Li₂NiC₂O₆ in P2₁/c | r2SCAN+U | Vzz at the Li nucleus 0.118 ×10²¹ V/m² | EFG asymmetry parameter η at the Li site 0.72 | Li NQCC (absolute value) 0.114 MHz | highest ν_NQR(Li) 0.062 MHz | Vzz at the Ni nucleus -0.94 ×10²¹ V/m² | EFG asymmetry parameter η at the Ni site 0.84
La2AgGa2 in C2/m | r²SCAN | Vzz at the Ag nucleus 8.69 ×10²¹ V/m² | EFG asymmetry parameter η at the Ag site 0.39
In₆Ca₂BaO₁₂ in P6̄ | r²SCAN | Vzz at the Ba nucleus 31.2 ×10²¹ V/m² | EFG asymmetry parameter η at the Ba site 0.00 | Ba NQCC (absolute value) 178 MHz | highest ν_NQR(Ba) 89.1 MHz
Ta₂CuLaO₇Cl in P4/mmm | r²SCAN | Vzz at the Cl nucleus -13.4 ×10²¹ V/m² | EFG asymmetry parameter η at the Cl site 0.03 | Cl NQCC (absolute value) 26.5 MHz | highest ν_NQR(Cl) 13.3 MHz
Ru₃NiP₄ in Pm | r²SCAN | Vzz at the Ni nucleus 2.25 ×10²¹ V/m² | EFG asymmetry parameter η at the Ni site 0.66 | Ni NQCC (absolute value) 8.82 MHz | highest ν_NQR(Ni) 4.72 MHz
C12H11HgI2N9O in P-1 | r2SCAN+rVV10 | Vzz at the O nucleus -14.4 ×10²¹ V/m² | EFG asymmetry parameter η at the O site 0.81 | O NQCC (absolute value) 8.92 MHz | highest ν_NQR(O) 2.43 MHz
Ba₄GeP in I4₁/amd | r²SCAN | Vzz at the Ba nucleus -0.58 ×10²¹ V/m² | EFG asymmetry parameter η at the Ba site 0.26 | Ba NQCC (absolute value) 3.34 MHz | highest ν_NQR(Ba) 1.69 MHz | Vzz at the Ge nucleus 0.34 ×10²¹ V/m² | EFG asymmetry parameter η at the Ge site 0.00
Ag₂Pd₆Ge in P6̄2m | r²SCAN | Vzz at the Ag nucleus 2.25 ×10²¹ V/m² | EFG asymmetry parameter η at the Ag site 0.00 | Vzz at the Ge nucleus 6.85 ×10²¹ V/m² | EFG asymmetry parameter η at the Ge site 0.00 | Ge NQCC (absolute value) 32.5 MHz | highest ν_NQR(Ge) 5.41 MHz